Calculated properties

Compound; Space group; Case; measured; Functional; Remark; Result
Y4Zr; I4/m; -; -; GGA-PBEsol; -; calculated E_g 0.0 eV
cubic LaPt3B; Pm-3m; -; -; GGA-PBEsol; -; V/N 17 Å^3/atom
tetragonal BaMn2Bi2O; P4/mmm; -; -; GGA-PBEsol; -; "polycrystalline longitudinal sound velocity 3.363 km/s; transverse acoustic velocity v_T in polycrystalline form 1.820 km/s; Debye temperature derived from elastic moduli 213.5 K"
rhombohedral Lu2YAlO6; R-3; -; -; OFR2; -; V/N 12 Å^3/atom
2H delafossite silver aluminium oxide; -; +2.25% shear strain between [11-20] and [0001]; -; PET-OMat-S (machine-learned potential); -; "E_strained − E_unstrained 0.415 meV/atom; shear component of the stress tensor 0.516 GPa"
tetragonal Al7As5Sb2; I-4m2; -; -; CAM-B3LYP; doubtful: the k-mesh, or the interpolation on it, may be too coarse; calculated E_g^dir 6.410 eV
monoclinic Ba3SrGe2Se8; Pm; -; -; r2SCAN meta-GGA; -; "directional harmonic mean hole mass ⟨1/m_h*⟩⁻¹ 0.503 m0; ω_max(Γ) of the simulation cell 293.6 1/cm"
PtRhCu2; Cmmm; -; -; PET-OMat-S (machine-learned potential); -; V/N 13 Å^3/atom
monoclinic Ag2HgSiTe2Se2; Pc; -; -; r2SCAN meta-GGA; doubtful; "average high-frequency dielectric constant 9.083; isotropically averaged refractive index n(λ → ∞) 3.014"
monoclinic Ta2W2Mo; C2/m; -; -; PET-MAD-S 1.6 (machine-learned potential); -; V/N 17 Å^3/atom
trigonal CuAsS; P-3m1; -0.8% biaxial strain in the (10-10) plane; -; GGA-PBEsol; -; "density of states N(E) averaged over approximately E_F ± 0.2 eV 0.266 states/eV per atom; E_strained − E_unstrained 0.640 meV/atom; average of the two in-plane principal stresses (tension taken as positive) -0.819 GPa"
trigonal InGa3PSb3; P3m1; -3% uniaxial strain along [1-100]; -; r2SCAN meta-GGA; -; mean lateral strain ε_lat 0.752 %
monoclinic CuAlSeTe; Cc; -; -; r2SCAN meta-GGA; -; V/N 24 Å^3/atom
RuO2; P42/mnm; -; highest zone-centre phonon 716 cm⁻¹ (rutile, single crystal, B2g, highest of Raman-active modes only, Raman scattering); HSE12s; without LO-TO splitting; top zone-centre optical mode 754 1/cm
ScHfIr2; Cmmm; -; -; r2SCAN meta-GGA; -; V/N 17 Å^3/atom
hexagonal Cs3BS3; P6_3/m; -; -; MACE-MPA-0 (machine-learned potential); -; "G_VRH 3.10 GPa; Hill-averaged Young's modulus 7.80 GPa; elastic tensor component C11 8.27 GPa; elastic tensor component C12 3.40 GPa; elastic tensor component C13 3.08 GPa; elastic tensor component C33 13.30 GPa"
orthorhombic Nb2Pd3Pt3; C222; -; -; r2SCAN meta-GGA; -; "density of states N(E) averaged over approximately E_F ± 0.4 eV 0.491 states/eV per atom; ω_max(Γ) of the simulation cell 212.4 1/cm; mixing enthalpy with respect to I4/mmm NbPd3 and I4/mmm NbPt3 -17.94 meV/atom"
tetragonal ZrOTe; P4/nmm; -; -; r2SCAN meta-GGA; -; bulk modulus 45 GPa
LaAu4Sb; F-43m; -; -; r2SCAN meta-GGA; -; heat of formation -0.5 eV per atom
Mg3ZrRh4; R-3m; -; -; PET-MAD-S 1.6 (machine-learned potential); -; bulk modulus 132 GPa
orthorhombic HfZr3C2N2; Cmmm; -; -; PET-OMAD-S (machine-learned potential); -; "G_VRH 155.9 GPa; Hill-averaged Young's modulus 382.5 GPa; polycrystalline Poisson's ratio ν (Hill average) 0.227; polycrystalline longitudinal sound velocity 7.147 km/s; transverse acoustic velocity v_T in polycrystalline form 4.250 km/s; Debye temperature derived from elastic moduli 609.8 K"
orthorhombic Ir5Pt; Cmmm; -1% biaxial strain in the (001) plane; -; r2SCAN meta-GGA; without LO-TO splitting; top zone-centre optical mode 202 1/cm
monoclinic SrCu2GeS2Se2; C2; -; -; GGA-PBEsol; -; directional harmonic mean hole mass ⟨1/m_h*⟩⁻¹ 1.448 m0
trigonal CaPtWO6; P312; on the lattice of SrPtWO6; -; DFT-LDA; -; calculated E_g^dir 1.958 eV